DFT results

a shorted capacitor of wurtzite Al0.67Sc0.33N (0001) between Ti-ended TiN(111) electrodes, 8 cation planes thick, ordered alloy with zigzag chains of the rarer cation, rock-salt TiN strained to fit the film, abrupt single-domain model, polarized from bottom to top, with one N vacancy in the layer of cation plane 6 from the bottom, one per 55 Å², neutral cell, planes counted from the interface that the polarization points away from by r2SCAN+rVV10 (remark: not checked against measurements; the electrode is strained by up to 5.6%) -> mean cation Bader charge in cation plane 1 2.14 e, mean cation Bader charge in cation plane 2 2.23 e, mean cation Bader charge in cation plane 3 2.23 e, mean cation Bader charge in cation plane 4 2.23 e, mean cation Bader charge in cation plane 5 2.10 e, mean cation Bader charge in cation plane 6 2.08 e
metal-ferroelectric-metal stack of (111)-oriented Pca2_1 Hf0.5Zr0.5O2 and Pt(111) electrodes at zero bias, 6 cation planes thick, ordered alloy, fcc Pt strained to fit the film, abrupt single-domain model, polarization counted from cubic fluorite, with 1 O added for each outermost cation at its top interface, polarized away from the top interface, planes counted from the interface that the polarization points away from by r2SCAN+rVV10 (remark: not checked against measurements; an electrode reconstructed) -> mean cation Bader charge in cation plane 1 2.66 e, mean cation Bader charge in cation plane 2 2.67 e, mean cation Bader charge in cation plane 3 2.68 e, mean cation Bader charge in cation plane 4 2.67 e, mean cation Bader charge in cation plane 5 2.67 e, mean cation Bader charge in cation plane 6 2.58 e
shorted FeCAP made of (111)-oriented Pca21 ZrO2 and Ru(0001) electrodes, 6 cation planes thick, hcp Ru strained to fit the film, abrupt single-domain model, polarization counted from cubic fluorite, with 1/2 N added for each outermost cation at its top interface, polarized toward the top interface, planes counted from the interface that the polarization points away from by r2SCAN+rVV10 (remark: not checked against measurements) -> mean cation Bader charge in cation plane 1 2.58 e, mean cation Bader charge in cation plane 2 2.68 e, mean cation Bader charge in cation plane 3 2.68 e, mean cation Bader charge in cation plane 4 2.68 e, mean cation Bader charge in cation plane 5 2.68 e, mean cation Bader charge in cation plane 6 2.58 e
MFM capacitor of o-phase (Pca21) Hf0.5Zr0.5O2 (001) with its ZrN(001) top and bottom electrodes shorted, 8 cation planes thick, ordered alloy, rock-salt ZrN strained to fit the film, abrupt single-domain model, polarization counted from cubic fluorite, polarized from bottom to top, with one O moved from the film's outermost layer into the electrode at the bottom interface, one per 53 Å², neutral cell, planes counted from the interface that the polarization points away from by r2SCAN+rVV10 (remark: not checked against measurements; the defect may be spread over several sites) -> mean cation Bader charge in cation plane 1 2.55 e, mean cation Bader charge in cation plane 2 2.64 e, mean cation Bader charge in cation plane 3 2.67 e, mean cation Bader charge in cation plane 4 2.67 e, mean cation Bader charge in cation plane 5 2.67 e, mean cation Bader charge in cation plane 6 2.67 e